Relaxed structures from a DFT study of one triplet O2 molecule in amorphous Al3O3N

They can include metastable forms, forms that only their symmetry keeps from distorting, and reference structures, such as a clean host or a free molecule. Many lattices were held, and may come from another functional. Learned potentials proposed many of the starting structures, and made any amorphous part.

A cell of the film with one added O2 (48 Al, 16 N and 50 O atoms, net moment 2 μB), relaxed in r2SCAN+rVV10:
114
Lattice="10.8523 -0.1464 0.0521 -0.1467 10.4098 0.0056 0.0527 0.005 10.5906" pbc="T T T"
Al 7.652 1.562 0.067
Al 4.672 2.698 0.107
N 0.319 4.288 0.176
O 4.03 1.075 0.294
O 7.343 5.805 0.332
Al 2.387 0.337 0.407
O 9.162 2.351 0.47
O 7.005 4.624 0.527
O 5.576 9.622 0.65
N 0.825 1.19 0.785
Al 2.029 4.542 0.801
N 4.8 6.6 0.874
Al 3.142 7.516 0.852
Al 10.024 10.272 1.045
Al 0.609 7.212 1.092
N 9.84 6.154 1.293
O 7.676 8.133 1.412
N 2.925 9.338 1.62
O 5.028 3.404 1.696
O 7.106 1.737 1.778
N 2.043 6.238 1.807
N -0.074 8.838 1.796
Al 6.141 7.383 1.911
Al 10.225 4.447 2.116
Al 4.875 5.158 2.094
Al 9.207 7.639 2.163
Al 4.667 9.873 2.227
Al 8.811 2.184 2.269
O 2.156 3.568 2.272
O 9.21 0.359 2.444
Al 1.145 2.156 2.413
O 8.472 3.979 2.445
O 10.435 2.674 2.745
O 6.43 5.857 2.726
Al 5.857 2.307 2.875
Al 1.464 9.451 2.869
O 5.498 8.517 3.126
O 5.184 0.744 3.426
O 1.516 0.793 3.399
O 3.87 5.173 3.534
Al 2.029 5.334 3.533
Al 7.461 4.774 3.632
O 0.24 4.975 3.627
O 8.633 8.06 3.818
Al 8.65 9.835 3.876
N 6.183 3.521 4.256
O 7.657 0.548 4.595
O 8.793 5.375 4.648
N 1.561 9.071 4.65
Al 4.489 4.104 4.804
Al 5.63 7.997 4.821
Al 0.868 0.448 5.042
O 8.684 2.879 4.983
Al 10.077 4.058 4.986
O 3.382 2.859 5.102
O 6.718 6.696 5.15
O 9.875 10.176 5.065
Al 5.889 0.441 5.253
Al 8.588 6.986 5.312
O 0.109 2.14 5.446
N 1.929 5.975 5.4
O 4.004 7.851 5.359
Al 9.18 1.27 5.546
Al 1.046 7.628 5.677
Al 7.132 3.111 5.822
Al 3.019 9.297 5.812
O 6.192 9.235 5.927
O 4.157 0.357 5.962
O 10.176 7.515 6.093
O 4.74 5.169 6.188
Al 3.498 6.462 6.374
O 6.359 1.676 6.484
Al 3.062 1.971 6.543
O 1.774 0.611 6.658
Al 6.355 5.889 6.738
N 10.451 4.307 6.829
Al 1.422 4.893 6.864
N 7.277 4.321 7.141
O 8.16 6.699 7.11
Al 0.052 2.62 7.217
N 2.095 8.337 7.208
O 9.114 1.437 7.275
O 1.839 3.199 7.288
Al 9.011 5.138 7.636
O 5.45 7.204 7.596
Al 6.48 8.774 7.713
O 8.232 9.216 7.747
Al 9.521 7.907 7.772
O 4.189 2.54 7.932
N 2.753 5.71 8.021
Al 1.407 9.873 8.016
Al 5.658 1.537 8.08
O 10.591 9.321 8.382
Al 9.428 0.163 8.491
Al 3.751 4.246 8.536
O 5.465 10.203 8.489
Al 2.438 7.37 8.722
O 0.034 1.742 8.791
O 10.045 6.491 8.776
Al 6.953 4.008 8.928
O 5.415 5.021 9.065
O 8.673 4.452 9.285
O 2.542 10.192 9.341
Al 5.337 6.822 9.506
O 6.717 7.975 9.455
N 6.351 2.37 9.627
O 3.942 8.039 9.601
Al 4.361 9.827 9.837
Al 9.947 5.372 10.159
N 8.705 -0.034 10.274
O 3.354 3.828 10.263
O 1.631 7.52 10.256
Al 10.86 2.385 10.394
Al 7.276 9.123 10.618

A cell of the film with one added O2 (48 Al, 16 N and 50 O atoms, net moment 2 μB), relaxed in r2SCAN+rVV10:
114
Lattice="10.8523 -0.1464 0.0521 -0.1467 10.4098 0.0056 0.0527 0.005 10.5906" pbc="T T T"
Al 7.677 1.555 0.042
O 4.098 1.096 0.055
N 0.276 4.335 0.132
Al 2.447 0.398 0.377
O 9.196 2.321 0.452
O 5.595 9.602 0.619
N 0.865 1.225 0.787
Al 1.966 4.629 0.786
Al 3.147 7.547 0.846
N 4.793 6.618 0.855
Al 10.188 -0.107 1.041
Al 0.599 7.247 1.093
N 9.84 6.182 1.331
O 7.689 8.089 1.36
O 5.191 3.459 1.524
N 2.953 9.398 1.625
O 7.137 1.71 1.746
N 2.036 6.314 1.814
Al 6.169 7.341 1.85
N -0.074 8.869 1.792
Al 4.913 5.15 2.002
Al 10.208 4.47 2.149
Al 8.825 2.187 2.247
Al 9.205 7.666 2.163
Al 4.74 9.792 2.22
O 3.227 1.747 2.303
O 1.96 3.754 2.32
Al 1.138 2.181 2.419
O 8.458 3.962 2.394
O 9.237 0.368 2.466
O 6.501 5.796 2.574
Al 5.872 2.29 2.814
O 10.427 2.7 2.761
Al 1.448 9.486 2.862
O 5.506 8.413 3.091
O 3.862 2.233 3.278
O 5.448 0.584 3.418
O 1.331 0.791 3.441
O 3.885 5.127 3.447
Al 2.004 5.35 3.498
Al 7.454 4.748 3.575
O 0.186 5.045 3.677
O 8.634 8.082 3.817
Al 8.708 9.852 3.911
N 6.174 3.497 4.234
O 8.743 5.366 4.637
N 1.573 9.079 4.645
O 7.737 0.551 4.669
Al 4.5 4.147 4.771
Al 5.627 7.965 4.792
O 8.704 2.887 5.026
Al 10.032 4.119 5.02
Al 0.852 0.43 5.101
O 6.701 6.655 5.098
Al 5.978 0.406 5.236
O 9.881 10.156 5.164
O 3.278 3.011 5.261
Al 8.572 6.982 5.288
O 4.007 7.844 5.346
N 1.95 5.978 5.386
O 0.139 2.128 5.548
Al 9.199 1.28 5.605
Al 1.056 7.627 5.654
Al 7.131 3.122 5.821
Al 3.035 9.284 5.789
O 4.167 0.375 5.867
O 6.205 9.19 5.91
O 4.747 5.183 6.146
O 10.181 7.481 6.076
Al 3.519 6.467 6.407
O 6.34 1.683 6.466
Al 3.13 1.859 6.557
O 1.817 0.6 6.683
Al 6.347 5.878 6.71
N 10.421 4.329 6.883
Al 1.376 4.964 6.853
O 8.128 6.731 7.08
N 7.277 4.329 7.155
N 2.113 8.325 7.192
O 9.099 1.469 7.336
Al 0.018 2.651 7.275
O 1.886 3.275 7.434
O 5.414 7.16 7.583
Al 8.963 5.188 7.714
Al 9.515 7.917 7.744
Al 6.484 8.718 7.705
O 8.224 9.22 7.749
O 4.164 2.434 7.966
N 2.722 5.708 8.028
Al 1.411 9.844 8.02
Al 5.706 1.509 8.085
O 10.588 9.322 8.339
O 5.484 10.165 8.44
Al 9.422 0.15 8.5
Al 3.288 4.004 8.484
Al 2.446 7.374 8.729
O 0.078 1.745 8.805
O 10.002 6.506 8.777
Al 6.896 4.046 8.939
O 5.443 4.989 9.243
O 2.519 10.144 9.342
O 8.484 4.641 9.441
O 6.725 7.916 9.436
Al 5.325 6.766 9.521
N 6.419 2.361 9.576
O 3.948 8.036 9.588
Al 4.378 9.827 9.797
Al 9.867 5.434 10.22
O 1.618 7.54 10.246
N 8.723 -0.054 10.274
Al 0.037 2.555 10.347
O 3.234 3.767 10.271
Al 4.776 2.765 10.555
Al 7.292 9.09 10.578

A cell of the film (48 Al, 16 N and 48 O atoms), relaxed in r2SCAN+rVV10:
112
Lattice="10.8523 -0.1464 0.0521 -0.1467 10.4098 0.0056 0.0527 0.005 10.5906" pbc="T T T"
Al 4.72 2.796 0.033
Al 7.674 1.596 0.105
Al 7.246 9.164 0.057
N 0.335 4.308 0.154
O 4.077 1.162 0.263
Al 2.434 0.417 0.401
O 9.189 2.389 0.525
Al 3.195 7.602 0.715
O 5.649 9.729 0.712
N 0.844 1.244 0.824
Al 2.041 4.579 0.809
N 4.832 6.68 0.933
Al 10.191 -0.106 1.068
Al 0.65 7.265 1.1
N 9.86 6.212 1.202
O 7.695 8.16 1.423
O 5.084 3.497 1.622
N 2.946 9.414 1.614
N 2.083 6.274 1.744
O 7.126 1.78 1.814
N -0.067 8.869 1.816
Al 6.157 7.446 1.945
Al 10.208 4.52 2.048
Al 4.918 5.231 2.078
Al 9.218 7.635 2.137
Al 8.817 2.221 2.332
O 2.135 3.618 2.303
Al 4.688 9.896 2.255
O 8.482 4.027 2.407
O 9.234 0.392 2.478
Al 1.138 2.19 2.466
O 6.51 5.893 2.671
Al 5.823 2.36 2.841
Al 1.499 9.484 2.842
O 10.434 2.74 2.887
O 5.519 8.547 3.204
O 1.518 0.808 3.43
O 5.187 0.795 3.426
O 3.894 5.196 3.511
Al 2.046 5.372 3.462
Al 7.451 4.781 3.597
O 0.21 5.096 3.553
O 8.63 7.989 3.806
Al 8.655 9.771 3.852
N 6.149 3.567 4.235
O 7.653 0.449 4.604
N 1.565 9.033 4.608
O 8.754 5.293 4.695
Al 10.059 3.954 4.811
Al 4.453 4.165 4.831
O 8.65 2.775 4.922
Al 5.612 7.961 4.896
Al 0.853 0.369 5.044
O 3.371 2.883 5.145
O 9.864 10.1 5.064
Al 5.9 0.393 5.23
N 1.932 5.94 5.339
O 6.721 6.67 5.255
Al 8.577 6.929 5.327
O 3.983 7.815 5.422
Al 9.144 1.178 5.542
O 0.115 2.037 5.47
Al 1.027 7.57 5.569
Al 7.096 3.09 5.763
Al 2.978 9.239 5.811
O 4.153 0.289 5.891
O 10.179 7.494 6.03
O 6.18 9.215 5.979
O 4.653 5.203 6.247
O 6.321 1.667 6.441
Al 3.145 1.797 6.462
Al 3.401 6.51 6.546
O 1.828 0.483 6.639
N 10.412 4.193 6.717
Al 1.355 4.801 6.674
Al 6.247 5.845 6.837
N 7.212 4.253 7.137
O 8.301 6.619 7.194
N 2.024 8.177 7.197
O 9.108 1.394 7.272
Al 10.833 2.394 7.257
O 1.828 3.112 7.321
Al 8.922 4.954 7.462
O 5.442 7.226 7.653
Al 9.584 7.891 7.719
O 8.279 9.177 7.732
Al 6.492 8.785 7.76
O 4.132 2.412 7.939
N 2.498 5.556 8.019
Al 1.487 9.769 8.048
Al 5.721 1.587 8.092
Al 3.097 3.856 8.44
O 10.632 9.317 8.368
Al 9.441 0.13 8.51
O 5.544 10.264 8.515
Al 1.557 7.017 8.611
O 10.544 6.578 8.744
O 10.853 1.619 8.865
Al 6.981 4.108 8.988
O 8.682 4.672 9.258
O 5.683 5.185 9.31
O 2.566 10.278 9.331
O 6.794 8.018 9.478
N 6.42 2.438 9.628
Al 5.364 6.909 9.59
O 4.061 8.172 9.722
Al 4.412 9.893 9.857
Al 10.027 5.44 10.104
O 3.276 3.777 10.219
O 1.646 7.618 10.242
N 8.74 0.002 10.293
Al 10.865 2.398 10.415

A cell of the film with one added O2 (48 Al, 16 N and 50 O atoms, net moment 2 μB), relaxed in r2SCAN+rVV10:
114
Lattice="10.8685 0.0318 0.322 0.03 10.8034 -0.1693 0.3227 -0.1764 10.2041" pbc="T T T"
Al 0.646 1.963 0.107
O 0.363 8.604 0.19
Al 3.513 8.38 0.397
Al 6.067 8.911 0.352
Al 9.285 10.277 0.435
O 7.79 0.49 0.489
Al 1.633 6.052 0.529
Al 8.361 2.195 0.576
O 2.664 4.552 0.567
Al 7.151 4.75 0.721
N 10.635 5.945 0.92
N 9.964 2.815 1.054
O 4.564 9.641 1.06
Al 5.548 2.04 1.566
N 7.097 3.13 1.617
N 2.444 7.343 1.602
O 7.6 6.138 1.714
O 1.487 10.127 1.742
Al 0.808 8.428 1.94
N 6.911 8.781 1.945
N 1.335 2.373 2.026
Al 2.672 3.603 2.044
O 9.432 10.29 2.184
Al 9.364 6.163 2.329
O 4.301 3.041 2.459
Al 5.44 9.651 2.662
O 5.466 0.714 2.796
Al 6.413 7.063 2.823
Al 1.637 0.796 2.913
Al 10.504 3.109 2.877
O 9.275 4.519 2.902
O 5.198 5.612 2.904
Al 3.566 6.543 3.004
N 10.049 7.757 2.953
Al 8.419 8.919 3.006
O 2.458 4.951 3.204
O 4.724 7.997 3.191
Al 7.946 3.324 3.318
O 9.142 2.027 3.499
Al 5.063 4.045 3.769
Al 9.636 0.38 3.919
O 7.669 7.457 4.025
O 2.927 0.42 4.062
N 0.435 0.646 4.341
O 6.479 3.074 4.295
Al 4.608 0.639 4.368
O 5.437 9.908 4.537
O 0.807 8.621 4.561
N 8.908 9.789 4.656
N 10.821 3.667 4.765
Al 9.961 8.214 4.772
O 3.365 6.784 4.868
Al 2.221 4.543 4.955
O 8.405 4.553 5.021
Al 1.67 10.267 5.036
Al 4.62 8.363 5.11
N 4.085 4.277 5.315
O 3.005 9.153 5.422
Al 0.438 2.122 5.457
O 7.336 5.225 5.47
O 5.751 6.955 5.45
Al 1.892 7.563 5.484
O 4.886 1.665 5.732
O 2.042 2.839 5.746
Al 10.18 5.166 5.754
N 1.1 5.742 5.834
O 9.421 6.888 5.841
Al 6.58 2.229 5.931
Al 7.489 7.133 5.856
O 8.245 1.564 5.968
Al 4.578 5.848 6.07
Al 8.179 10.486 6.199
Al 3.709 2.826 6.386
O 7.294 8.877 6.597
O 1.471 10.51 6.835
O 4.617 8.427 7.026
O 9.454 4.317 7.219
O 1.825 7.886 7.223
O 10.445 1.772 7.288
O 6.716 0.405 7.394
Al 8.796 2.621 7.403
O 6.781 3.223 7.358
Al 3.007 9.29 7.435
Al 5.725 9.726 7.405
Al 1.164 6.335 7.585
O 9.301 10.024 7.606
O 4.666 5.595 7.757
O 4.171 -0.105 7.92
N 7.544 6.779 8.023
Al 10.779 0.204 8.122
N 3.883 2.892 8.219
Al 8.205 8.582 8.228
Al 8.876 5.588 8.288
O 10.395 6.536 8.545
Al 5.682 3.248 8.762
Al 5.911 6.226 8.759
O 2.132 5.723 8.908
O 8.358 2.005 9.001
Al 2.705 4.026 9.025
O 6.743 9.534 9.013
Al 3.986 1.179 9.085
Al 7.101 0.66 9.185
O 1.097 3.284 9.163
O 2.939 9.014 9.317
O 6.176 4.682 9.728
O 8.88 4.619 9.779
N 5.632 1.637 9.899
O 9.097 8.505 9.859
N 10.993 0.168 9.959
O 2.543 0.875 10.018
O 5.35 7.35 10.019
Al 10.409 7.31 10.135
Al 1.677 10.021 10.082
Al 10.548 4.147 10.295

A cell of the film with one added O2 (48 Al, 16 N and 50 O atoms, net moment 2 μB), relaxed in r2SCAN+rVV10:
114
Lattice="10.8685 0.0318 0.322 0.03 10.8034 -0.1693 0.3227 -0.1764 10.2041" pbc="T T T"
Al 1.355 10.215 -0.04
Al 0.907 2.041 0.196
O 0.256 8.691 0.293
Al 6.127 8.921 0.314
O 7.931 0.42 0.501
Al 8.488 2.101 0.545
Al 3.565 8.416 0.477
Al 9.41 10.17 0.5
O 2.846 4.558 0.603
Al 1.695 6.009 0.637
Al 7.298 4.76 0.684
O 4.683 9.739 1.013
N 10.668 5.947 1.052
N 9.975 2.983 1.154
Al 5.718 2.022 1.407
N 7.226 3.122 1.535
N 2.489 7.335 1.598
O 1.478 10.141 1.73
O 7.683 6.108 1.776
N 7.006 8.751 1.939
N 1.375 2.368 2.07
Al 2.824 3.572 2.092
Al 0.915 8.438 2.197
O 9.538 10.247 2.227
O 4.319 2.652 2.495
Al 9.427 6.136 2.492
Al 5.654 9.805 2.615
O 5.956 0.792 2.675
Al 6.461 7.127 2.819
Al 1.673 0.726 2.941
Al 8.521 8.936 3.029
Al 10.588 3.149 3.086
O 5.278 5.727 3.072
Al 3.59 6.557 3.09
O 4.625 8.184 3.061
Al 7.969 3.227 3.228
O 9.236 4.516 3.203
O 2.554 4.933 3.212
N 10.067 7.722 3.218
O 3.251 0.25 3.525
O 9.2 1.983 3.458
Al 4.639 1.277 3.773
Al 9.687 0.37 3.935
O 1.856 8.675 3.872
Al 3.582 9.299 4.062
O 7.494 7.495 4.21
N 0.53 0.53 4.431
O 5.277 10.163 4.384
O 6.706 3.317 4.481
N 0.274 3.594 4.482
Al 5.512 4.687 4.541
N 8.81 9.881 4.604
Al 2.082 4.323 4.921
O 3.399 6.936 4.906
Al 9.548 8.112 5.114
Al 1.698 7.388 5.338
Al 1.201 9.944 5.359
Al 0.572 2.076 5.493
N 3.96 4.384 5.486
O 4.912 1.656 5.556
Al 10.33 4.99 5.747
O 6.016 5.925 5.733
O 9.188 6.373 5.739
O 3.113 9.76 5.707
O 2.225 2.535 5.807
Al 6.703 2.068 5.95
N 1.135 5.668 5.902
O 11.071 8.482 5.914
O 8.419 1.57 5.985
Al 7.41 6.968 6.006
Al 5.023 10.487 6.162
Al 8.238 10.455 6.207
Al 4.302 6.063 6.321
Al 3.803 2.844 6.44
O 5.543 8.601 6.398
O 8.201 8.553 6.546
O 6.593 0.306 6.926
O 9.403 4.261 7.118
O 2.152 7.752 7.104
O 4.598 7.959 7.102
O 1.233 10.319 7.173
O 6.83 3.133 7.328
O 10.576 1.858 7.357
Al 8.877 2.595 7.398
Al 1.222 6.368 7.599
Al 2.845 9.353 7.556
O 4.134 10.667 7.701
O 9.047 10.447 7.869
O 4.385 5.535 8.059
N 7.441 6.67 8.08
Al 8.906 5.586 8.175
Al 10.667 0.378 8.327
N 4.019 2.825 8.272
Al 8.175 8.458 8.309
O 10.432 6.541 8.541
Al 5.839 3.093 8.777
Al 5.845 6.112 8.884
O 8.429 2.008 9.004
Al 3.024 4.223 8.993
O 2.031 5.755 9.021
O 6.867 9.467 8.984
Al 7.342 0.423 9.092
Al 4.102 1.106 9.105
O 1.277 3.33 9.296
O 2.91 8.998 9.373
O 9 4.654 9.716
N 5.818 1.479 9.795
O 6.244 4.569 9.758
O 9.164 8.448 9.837
O 2.665 0.829 10.058
O 5.383 7.33 10.1
N 11.003 0.37 10.153
Al 10.465 7.263 10.186
Al 10.685 4.236 10.254

A cell of the film with one added O2 (48 Al, 16 N and 50 O atoms, net moment 2 μB), relaxed in r2SCAN+rVV10:
114
Lattice="10.8685 0.0318 0.322 0.03 10.8034 -0.1693 0.3227 -0.1764 10.2041" pbc="T T T"
Al 1.361 10.18 -0.063
Al 0.638 1.976 0.223
O 0.397 8.585 0.265
Al 6.041 8.921 0.28
Al 3.51 8.33 0.364
Al 9.287 10.262 0.427
O 7.813 0.503 0.482
Al 8.383 2.205 0.58
O 2.662 4.432 0.581
Al 1.666 5.961 0.578
Al 7.131 4.764 0.682
N 10.654 5.87 1.01
O 4.544 9.623 1.033
N 9.933 2.905 1.156
Al 5.53 2.04 1.522
N 7.065 3.131 1.567
N 2.497 7.285 1.553
O 7.577 6.092 1.765
O 1.506 10.095 1.792
N 6.886 8.766 1.862
N 1.296 2.331 2.09
Al 2.661 3.556 2.089
Al 0.876 8.338 2.091
O 9.36 10.301 2.193
Al 9.333 6.08 2.357
O 4.315 3.015 2.495
Al 5.434 9.644 2.618
O 5.503 0.722 2.764
Al 6.374 7.082 2.826
N 9.894 7.745 2.819
Al 1.62 0.748 2.937
O 5.16 5.636 2.868
Al 8.414 8.873 2.882
Al 10.488 3.173 3.024
Al 3.518 6.536 3.013
Al 7.903 3.301 3.201
O 9.145 4.569 3.233
O 2.454 4.959 3.181
O 4.717 8.008 3.19
O 9.082 2.02 3.496
Al 5.011 4.109 3.776
Al 9.609 0.407 3.857
O 1.001 8.121 3.941
O 2.93 0.561 4.123
O 7.529 7.749 4.066
Al 4.644 0.688 4.327
N 0.387 0.573 4.414
O 6.589 3.401 4.377
N 0.19 3.674 4.437
O 5.385 9.924 4.499
Al 10.056 8.027 4.673
N 9.035 9.796 4.751
Al 1.978 4.382 4.893
O 3.402 6.858 4.893
Al 4.566 8.36 5.054
Al 1.828 10.569 5.219
N 3.947 4.257 5.275
O 5.854 6.691 5.413
O 2.89 9.204 5.418
Al 0.406 2.182 5.476
O 9.25 6.594 5.525
Al 1.825 7.583 5.457
O 4.964 1.744 5.654
Al 10.288 5.104 5.705
O 8.227 1.633 5.942
Al 6.601 2.373 5.896
O 2.063 2.599 5.895
N 1.107 5.752 5.885
Al 7.476 7.227 5.853
Al 4.475 5.823 6.038
O 10.832 8.514 6.303
Al 8.194 10.627 6.265
Al 3.713 2.821 6.389
O 7.391 8.958 6.558
O 4.707 8.455 6.889
O 9.305 4.348 7.034
O 1.484 10.599 6.969
O 2.074 7.767 7.245
O 10.413 1.864 7.31
O 6.686 0.468 7.375
Al 8.754 2.668 7.41
O 6.786 3.288 7.359
Al 5.761 9.765 7.37
O 10.263 8.41 7.515
Al 3.054 9.245 7.469
Al 1.261 6.303 7.623
O 4.643 5.607 7.722
O 4.211 10.674 7.745
O 9.149 10.389 7.789
N 7.58 6.804 7.922
Al 10.782 0.344 8.219
N 3.906 2.869 8.22
Al 8.896 5.591 8.228
Al 8.332 8.612 8.182
Al 5.925 6.232 8.67
O 10.481 6.357 8.655
Al 5.683 3.237 8.766
O 8.345 2.077 9.022
Al 2.689 3.943 9.043
O 2.16 5.647 8.968
O 6.777 9.539 8.962
Al 3.984 1.155 9.092
Al 7.16 0.652 9.16
O 1.066 3.225 9.184
O 2.948 9.03 9.325
O 8.87 4.631 9.739
O 6.173 4.707 9.688
O 9.151 8.484 9.846
N 5.648 1.612 9.878
O 5.357 7.368 9.918
N 11 0.205 10.052
O 2.558 0.886 10.07
Al 10.454 7.273 10.221
Al 10.549 4.155 10.284

A cell of the film with one added O2 (48 Al, 16 N and 50 O atoms, net moment 2 μB), relaxed in r2SCAN+rVV10:
114
Lattice="10.8685 0.0318 0.322 0.03 10.8034 -0.1693 0.3227 -0.1764 10.2041" pbc="T T T"
Al 0.679 1.986 0.012
O 0.278 8.639 0.128
Al 3.531 8.386 0.39
Al 6.087 8.914 0.394
Al 9.349 10.208 0.434
O 7.882 0.462 0.452
Al 8.49 2.138 0.542
O 2.575 4.543 0.588
Al 7.238 4.772 0.635
Al 1.629 6.05 0.628
N 10.614 5.948 1.017
O 4.575 9.641 1.054
N 10.006 2.959 1.169
Al 5.633 2.129 1.438
N 7.236 3.143 1.507
N 2.452 7.392 1.611
O 1.402 10.176 1.624
O 7.647 6.144 1.672
N 1.152 2.4 1.868
Al 0.815 8.471 1.862
O 4.508 3.373 2.024
N 6.92 8.814 1.992
Al 2.713 3.593 2.05
O 9.445 10.285 2.189
Al 9.322 6.162 2.468
O 5.643 0.79 2.605
Al 5.428 9.793 2.683
Al 6.422 7.085 2.823
Al 1.698 0.767 2.882
O 5.232 5.672 2.968
Al 3.608 6.581 3.024
N 10.107 7.777 2.961
Al 8.454 8.93 3.023
Al 10.487 3.188 3.092
Al 7.916 3.253 3.218
O 2.538 5.007 3.202
O 4.77 8.054 3.235
O 9.145 4.592 3.303
O 2.833 2.236 3.379
O 9.135 2.005 3.488
O 2.919 10.616 3.634
Al 5 4.001 3.691
Al 9.691 0.376 3.917
O 4.094 1.96 3.912
O 7.734 7.391 4.01
N 0.501 0.635 4.33
O 6.553 3.258 4.346
N 0.288 3.653 4.442
O 5.58 9.947 4.546
O 0.94 8.519 4.638
N 9.004 9.755 4.68
Al 10.053 8.19 4.764
Al 4.196 0.269 4.926
Al 2.08 4.277 4.894
O 3.453 6.945 4.923
Al 1.665 10.168 5.034
Al 4.75 8.351 5.144
N 4.033 4.246 5.288
Al 0.531 2.103 5.465
O 5.875 6.782 5.46
Al 1.858 7.305 5.497
O 3.323 9.613 5.64
Al 10.375 5.084 5.705
O 9.478 6.754 5.737
O 8.207 1.524 5.9
Al 6.556 2.208 5.872
Al 7.548 7.191 5.86
O 4.911 1.537 5.999
O 2.123 2.63 5.996
N 1.205 5.646 5.956
Al 4.558 5.804 6.043
Al 8.201 10.475 6.183
Al 3.775 2.848 6.472
O 7.337 8.87 6.572
O 1.394 10.437 6.836
O 9.322 4.319 6.962
O 4.745 8.368 7.045
O 1.975 7.865 7.148
O 10.407 1.768 7.226
Al 8.76 2.6 7.323
O 6.821 3.207 7.304
O 6.805 0.35 7.437
Al 3.103 9.28 7.467
Al 5.792 9.706 7.479
O 9.311 9.993 7.615
O 4.647 5.603 7.741
Al 1.248 6.37 7.66
N 7.592 6.755 7.915
O 4.293 10.638 7.895
Al 10.749 0.218 8.093
Al 8.929 5.567 8.158
Al 8.229 8.57 8.234
N 3.938 2.944 8.299
O 10.444 6.507 8.544
Al 5.75 3.256 8.742
Al 5.927 6.253 8.695
O 8.452 2.013 8.977
Al 2.725 4.069 9.047
O 2.148 5.78 9.005
O 6.796 9.488 9.039
Al 4.062 1.209 9.107
O 1.085 3.317 9.111
Al 7.19 0.65 9.176
O 2.913 8.982 9.313
O 6.268 4.716 9.65
O 8.969 4.617 9.671
N 5.74 1.646 9.822
N 10.974 0.24 9.941
O 9.071 8.447 9.865
O 2.568 0.897 9.967
O 5.384 7.353 9.999
Al 1.673 10.056 10.016
Al 10.365 7.25 10.169
Al 10.613 4.22 10.287

A cell of the film with one added O2 (48 Al, 16 N and 50 O atoms, net moment 2 μB), relaxed in r2SCAN+rVV10:
114
Lattice="10.8685 0.0318 0.322 0.03 10.8034 -0.1693 0.3227 -0.1764 10.2041" pbc="T T T"
O 0.222 8.662 0.132
Al 0.653 2.026 0.237
Al 3.403 8.282 0.274
O 7.861 0.498 0.384
Al 5.924 9.012 0.39
Al 9.278 10.232 0.465
Al 8.451 2.176 0.589
O 2.625 4.518 0.589
Al 7.198 4.781 0.637
Al 1.566 5.982 0.612
N 10.566 5.95 0.977
O 4.327 9.552 0.994
N 9.964 2.963 1.202
Al 5.569 2.157 1.377
N 7.154 3.171 1.564
N 2.362 7.333 1.567
O 7.617 6.135 1.698
O 1.412 10.102 1.7
Al 0.741 8.426 1.842
O 5.674 0.504 1.899
N 6.753 8.82 1.978
N 1.384 2.321 2.081
Al 2.711 3.586 2.071
O 9.334 10.312 2.219
O 4.395 3.118 2.391
Al 9.313 6.159 2.422
Al 5.066 9.839 2.628
Al 6.367 7.13 2.761
Al 1.827 0.694 2.89
O 5.165 5.692 2.871
N 10.012 7.79 2.931
Al 10.575 3.133 3.049
Al 3.52 6.567 2.971
Al 8.281 9.008 3.032
O 2.453 4.993 3.185
O 4.614 8.048 3.192
Al 7.972 3.335 3.254
O 3.46 0.302 3.423
O 9.202 4.655 3.35
O 9.183 2.036 3.54
O 5.823 1.407 3.629
Al 5.104 4.118 3.759
Al 9.692 0.379 3.924
O 7.605 7.516 4.04
O 6.88 1.001 4.272
N 0.581 0.571 4.352
N 0.255 3.623 4.449
O 6.676 3.552 4.458
O 5.426 9.87 4.568
Al 9.894 8.143 4.724
O 0.761 8.466 4.717
N 8.984 9.786 4.717
Al 2.017 4.284 4.877
O 3.367 6.944 4.891
Al 4.117 0.245 5.036
Al 4.716 8.28 5.056
N 3.985 4.281 5.24
Al 1.264 10.087 5.315
Al 0.516 2.098 5.464
O 5.796 6.775 5.454
Al 1.764 7.252 5.465
O 3.003 9.816 5.486
Al 10.282 5.06 5.641
O 9.358 6.72 5.714
O 4.849 1.635 5.844
O 2.173 2.549 5.812
Al 6.627 2.154 5.858
Al 7.463 7.217 5.881
O 8.363 1.575 6.048
N 1.124 5.614 5.951
Al 4.477 5.815 6.052
Al 8.198 10.529 6.22
Al 3.762 2.883 6.41
O 7.278 8.915 6.592
O 4.585 8.495 6.881
O 9.305 4.357 6.98
O 1.962 7.831 7.094
O 1.216 10.328 7.064
O 10.509 1.837 7.321
O 6.775 3.222 7.278
O 6.712 0.429 7.357
Al 8.815 2.663 7.383
Al 2.968 9.332 7.423
Al 5.704 9.765 7.398
O 4.622 5.628 7.739
Al 1.203 6.363 7.653
O 9.21 10.098 7.709
N 7.536 6.794 7.912
O 4.15 -0.097 7.961
Al 8.899 5.625 8.14
N 3.866 2.972 8.231
Al 10.647 0.319 8.28
Al 8.13 8.626 8.274
O 10.404 6.57 8.521
Al 5.688 3.308 8.669
Al 5.907 6.249 8.703
O 8.434 2.075 9
Al 2.671 4.043 9.047
O 2.117 5.761 8.995
O 6.667 9.565 9.012
Al 7.142 0.72 9.141
Al 3.987 1.249 9.069
O 1.056 3.312 9.195
O 2.816 8.984 9.245
O 6.212 4.724 9.661
O 8.911 4.672 9.655
N 5.673 1.74 9.751
O 5.313 7.374 9.931
O 9.006 8.475 9.875
O 2.536 0.911 9.995
N 10.94 0.282 10.091
Al 1.644 10.077 10.053
Al 10.31 7.28 10.154
Al 10.525 4.185 10.304
